At the PBEsol on rescaled r2SCAN geometries (VASP) level, interstitial sodium atom at an I₂-type stacking fault on (0001) in cadmium selenide (CdSe) (space group P6_3mc, No. 186) (charge state +1, relative to its most stable bulk site on the lower-energy side of the polar fault) (remark: not checked against measurements; uncertain by about 0.01 eV from the potential step across the fault) shows a site energy E_site for a position adjacent to 4 Cd and 6 Se, offset 2.2 Å from the middle of the fault toward the anion-polar face of 0.264 eV and a site energy E_site for a position adjacent to 6 Se and 3 Cd, offset 5.5 Å from the middle of the fault toward the anion-polar face of 0.005 eV.
At the HISS level, a •N≡Al2Ga dangling bond with an added F, near the interface of Si3N4 on polar-face Al0.25Ga0.75N (in the Al0.25Ga0.75N, 1.0 Å away from interface 2 with Si3N4, nitrogen face (000-1)) (remark: one site in one model; a lower structure may be missing; the passivant doesn't stay bonded at the defect; the defect moves or rebonds away from this site; its depth differs with its charge; the same calculation in HSE06 missed its lab check) shows a -1/-2 trap level above the Al0.25Ga0.75N valence band edge of 2.51 eV.
According to rev-vdW-DF2, the band of the bend of SiH bonded to three Si (12 modes per cell) at the reacting site before the step Si-H* + Ru(EtCp)(dmpd) → Si-Ru(EtCp)* + Hdmpd (dmpd = 2,4-dimethylpentadienyl) on 2×1-reconstructed (100) face of silicon with one hydrogen atom chemisorbed on every dimer atom (computational cell 1.2 nm² in area) (remark: not checked against measurements) has an IR intensity per cell from the dynamic dipole normal to the surface of 1.2 km/mol.
According to HSE06 on r2SCAN geometries, an O atom (bonded to 3 Ga; 3.16 Å from the defect) at an O vacancy with one H 2.2 Å away (charge -1; as H on metal; the missing O was bonded to 3 Ga; the metals nearest to the vacant site are Ga at 1.6 Å, Ga at 1.6 Å, Ga at 2.5 Å, Ga at 3.2 Å and Ga at 3.3 Å) in amorphous In-Ga-Zn oxide (In:Ga:Zn = 1:3:2) (remark: such values missed their lab check; a learned potential made the glass; metals trap two of the electrons, and in HSE06 such forms are almost never as stable as charge +1) has a C_Q(¹⁷O) of 4.76 MHz.
At the PBEsol on HSE06 geometries level, Rh in an interstitial position in hexagonal gallium nitride (charge +2, spin 1/2, about Cs symmetry, nucleus: Ga with 4 N at 1.92 to 1.96 Å, 3.88 Å from the atom with the most spin) (remark: the isotropic part lacks core polarization) shows an A_iso(⁶⁹Ga) of 48.6 MHz and a Ga-69 dipolar hyperfine constant A_dip (A∥ = A_iso + 2A_dip) of 4.80 MHz.
According to DFT (r2SCAN), an In atom (with a share of the trapped electrons; neighbours O at 2.13, 2.25 and 2.27 Å; nearest metal Zn at 3.07 Å; 2.42 Å from the defect) at interstitial H (charge -1; as a hydroxyl; nearest metals In at 2.4 Å, Zn at 2.5 Å, Zn at 2.5 Å, In at 2.6 Å and Zn at 3.4 Å) in a-InZnO (In:Zn = 1:2) (remark: a learned potential made the glass; it may ionize in a larger cell; metals trap two of the electrons, and in HSE06 such forms are almost never as stable as charge +1) has a change in atomic-sphere s occupancy Δn_s (same atom, with the defect minus without) of 0.29.
According to HSE06 on r2SCAN geometries, an O atom (bonded to 4 In at 2.09 to 2.29 Å) in amorphous In-Ga-Zn-O (In:Ga:Zn = 3:1:1) (defect-free, melt-quenched sample 8) (remark: such values missed their lab check; a learned potential made the glass) has a C_Q(¹⁷O) of 3.27 MHz.
According to r2SCAN ΔSCF on HSE06 geometries, a Si atom (bonded to 3 Si at 2.36 to 2.38 Å and 1 Ge at 2.42 Å; 5.6 Å from the defect's centre; 1.7 Å into the Si0.75Ge0.25 from the Si0.75Ge0.25/SiO2 interface at the channel's upper face) at interstitial H (charge 0; spin moment 1 μB; 1.4 Å into the amorphous SiO2 from the Si0.75Ge0.25/SiO2 interface at the channel's upper face) in a stack of HfO2 with an interfacial layer of SiO2 on Si0.75Ge0.25(001) strained to match silicon (remark: atoms' shifts narrowly missed their lab check; one small model of the interface; the alloy is an ordered stand-in; the mean of any spin-split line; the frozen core made Si's shifts 12% too large in test molecules) has a Si 2p chemical shift relative to the same atom in the absence of the defect of -0.01 eV.